Simulation summary

[GGA-PBEsol] HfRuFe4 [F-43m]: second-order elastic constant C44 = 109.8 GPa, maximum local spin moment = 1.924 μ_B, Poisson's ratio νH in the Hill approximation = 0.267, longitudinal wave velocity of the polycrystalline aggregate = 5.251 km s⁻¹, aggregate shear-wave velocity VS = 2.958 km s⁻¹, elastic-constant Debye temperature TD = 420.4 K
[PET-OMAD-S (machine-learned potential)] Sr₄PbS₅ [I4/mmm]: second-order elastic constant C44 = 20.87 GPa, Poisson's ratio νH in the Hill approximation = 0.255, longitudinal wave velocity of the polycrystalline aggregate = 4.535 km s⁻¹, aggregate shear-wave velocity VS = 2.601 km s⁻¹, elastic-constant Debye temperature TD = 288.7 K
[PET-OMat-S (machine-learned potential)] LaHfNi [P4/nmm]: second-order elastic constant C44 = 20.95 GPa, Poisson's ratio νH in the Hill approximation = 0.327, longitudinal wave velocity of the polycrystalline aggregate = 3.603 km s⁻¹, aggregate shear-wave velocity VS = 1.828 km s⁻¹, elastic-constant Debye temperature TD = 214.5 K
[GGA-PBEsol] MgScPdIn [F-43m]: second-order elastic constant C44 = 53.98 GPa, direction-averaged Drude plasma frequency = 5.284 eV, ⟨ρλ⟩ (orientational average) = 11.20 10⁻¹⁶ Ω m², Poisson's ratio νH in the Hill approximation = 0.352
[PET-OMAD-S (machine-learned potential)] K₃InCl₆ [R3̄]: second-order elastic constant C44 = 5.70 GPa, Poisson's ratio νH in the Hill approximation = 0.343, longitudinal wave velocity of the polycrystalline aggregate = 3.129 km s⁻¹, aggregate shear-wave velocity VS = 1.530 km s⁻¹, elastic-constant Debye temperature TD = 163.9 K
[rVV10] ScSiSe₃ [R3̄]: second-order elastic constant C44 = 9.10 GPa, Poisson's ratio νH in the Hill approximation = 0.259
[PET-OMat-S (machine-learned potential)] Sr₂Ag₈ZnHg [P6̄m2]: second-order elastic constant C44 = 18.22 GPa, ω_max(Γ) of the simulation cell = 190.9 cm^-1, excess enthalpy over a mechanical mixture of P6̄m2 SrAg₄Zn and P6̄m2 SrAg₄Hg = 2.887 meV per atom, Poisson's ratio νH in the Hill approximation = 0.350, longitudinal wave velocity of the polycrystalline aggregate = 3.196 km s⁻¹, aggregate shear-wave velocity VS = 1.534 km s⁻¹
[PET-OMat-S+D3(BJ) (machine-learned potential)] Sr4Te3 [R-3m]: second-order elastic constant C44 = 14.28 GPa, Poisson's ratio νH in the Hill approximation = 0.276, longitudinal wave velocity of the polycrystalline aggregate = 3.078 km s⁻¹, aggregate shear-wave velocity VS = 1.712 km s⁻¹, elastic-constant Debye temperature TD = 166.1 K